When AgScW2O8 (C2/c) is calculated with r2SCAN, the nearest-neighbour W–O distance is 1.78 angstrom, the nearest-neighbour Sc–O distance is 2.07 angstrom and the nearest-neighbour Ag–O distance is 2.30 angstrom. When Mg4Rh2In3 (C2/m) is calculated with r2SCAN, the nearest-neighbour Mg–Rh distance is 2.70 angstrom and the nearest-neighbour Rh–In distance is 2.76 angstrom. When triclinic C16H12ClNO3 (P-1) is calculated with r²SCAN+rVV10, the nearest-neighbour H–O distance is 0.98 angstrom, the nearest-neighbour H–N distance is 1.03 angstrom, the nearest-neighbour C–H distance is 1.08 angstrom, the nearest-neighbour C–O distance is 1.22 angstrom, the smallest carbon–carbon separation d_min is 1.38 angstrom and the nearest-neighbour C–Cl distance is 1.73 angstrom. When monoclinic Fe3O4 (P21) is calculated with r²SCAN+U, the nearest-neighbour Fe–O distance is 1.86 angstrom. We ran r2SCAN on rhombohedral ordered Y2Mg0.5Zn0.5Ru (R-3m) and found that its nearest-neighbour Y–Zn distance is 2.98 angstrom, its nearest-neighbour Y–Ru distance is 3.00 angstrom and its nearest-neighbour Y–Mg distance is 3.06 angstrom. When triclinic Nb8Li7O24 (P1) is calculated with r2SCAN, the nearest-neighbour Nb–O distance is 1.83 angstrom and the nearest-neighbour Li–O distance is 1.98 angstrom. We ran r²SCAN+rVV10 on tetragonal HoNaRb2Cl6 (I4/m) and found that its nearest-neighbour Ho–Cl distance is 2.60 angstrom, its nearest-neighbour Na–Cl distance is 2.70 angstrom and its nearest-neighbour Rb–Cl distance is 3.34 angstrom. We ran r²SCAN+rVV10 on triclinic PtTeCl2 (P-1) and found that its nearest-neighbour Pt–Cl distance is 2.43 angstrom and its nearest-neighbour Te–Cl distance is 2.50 angstrom. When monoclinic CoPbKBr5 (C2/c) is calculated with r²SCAN+U+rVV10, the nearest-neighbour Co–Br distance is 2.41 angstrom, the nearest-neighbour Pb–Br distance is 2.91 angstrom and the nearest-neighbour K–Br distance is 3.18 angstrom. We ran r2SCAN on monoclinic AgCu3 (C2/m) and found that its smallest copper–copper separation d_min is 2.48 angstrom and its nearest-neighbour Cu–Ag distance is 2.67 angstrom. We ran r2SCAN on hexagonal Al3RhCa3Si2 (P-62m) and found that its nearest-neighbour Al–Si distance is 2.70 angstrom, its nearest-neighbour Rh–Al distance is 2.71 angstrom and its nearest-neighbour Ca–Rh distance is 2.89 angstrom. When V3Cr7 (C2/m) is calculated with r2SCAN, the nearest-neighbour V–Cr distance is 2.52 angstrom and the smallest chromium–chromium separation d_min is 2.54 angstrom. We ran r²SCAN+rVV10 on monoclinic C7H6N2S (P21/m) and found that its nearest-neighbour H–N distance is 1.02 angstrom, its nearest-neighbour C–H distance is 1.08 angstrom, its nearest-neighbour C–N distance is 1.36 angstrom and its nearest-neighbour C–S distance is 1.69 angstrom. We ran r2SCAN on cubic ZnSc3N (Pm-3m) and found that its nearest-neighbour Sc–N distance is 2.19 angstrom and its nearest-neighbour Sc–Zn distance is 3.10 angstrom. When TlBi2NiO6 (R3) is calculated with r²SCAN+U, the nearest-neighbour Ni–O distance is 2.08 angstrom, the nearest-neighbour Tl–O distance is 2.20 angstrom and the nearest-neighbour Bi–O distance is 2.24 angstrom. We ran r2SCAN on hexagonal InTi6Si (P-6m2) and found that its smallest titanium–titanium separation d_min is 2.78 angstrom, its nearest-neighbour Ti–Si distance is 2.83 angstrom and its nearest-neighbour Ti–In distance is 2.86 angstrom. We ran r2SCAN on monoclinic VAgO2F2 (P21/m) and found that its nearest-neighbour V–O distance is 1.60 angstrom, its nearest-neighbour V–F distance is 1.84 angstrom and its nearest-neighbour Ag–O distance is 2.21 angstrom. We ran r2SCAN on Mg4Pd5Sn (P4/mmm) and found that its nearest-neighbour Mg–Pd distance is 2.74 angstrom and its nearest-neighbour Pd–Sn distance is 2.82 angstrom. We ran r²SCAN+rVV10 on triclinic C8H24N4O20P4 (P-1) and found that its nearest-neighbour H–O distance is 1.01 angstrom, its nearest-neighbour H–N distance is 1.03 angstrom, its nearest-neighbour C–H distance is 1.09 angstrom, its nearest-neighbour C–O distance is 1.22 angstrom and its nearest-neighbour P–O distance is 1.48 angstrom. We ran r2SCAN on perovskite ZnKF3 and found that its nearest-neighbour Zn–F distance is 2.02 angstrom and its nearest-neighbour K–F distance is 2.86 angstrom. We ran r2SCAN on TiFe2B4 (Immm) and found that its smallest boron–boron separation d_min is 1.75 angstrom, its nearest-neighbour Fe–B distance is 2.16 angstrom and its nearest-neighbour Ti–B distance is 2.32 angstrom. When orthorhombic PtNi2Sc6 (Immm) is calculated with r2SCAN, the smallest nickel–nickel separation d_min is 2.24 angstrom, the nearest-neighbour Sc–Ni distance is 2.55 angstrom and the nearest-neighbour Sc–Pt distance is 2.78 angstrom. When tetragonal BiPd4Ba2Sb3 (P-4m2) is calculated with r²SCAN+rVV10, the nearest-neighbour Pd–Sb distance is 2.69 angstrom, the nearest-neighbour Pd–Bi distance is 2.77 angstrom and the nearest-neighbour Ba–Pd distance is 3.54 angstrom. We ran r2SCAN on K2Cu2PdSe4 (C2/m) and found that its nearest-neighbour Cu–Se distance is 2.42 angstrom, its nearest-neighbour Pd–Se distance is 2.60 angstrom and its nearest-neighbour K–Se distance is 3.27 angstrom.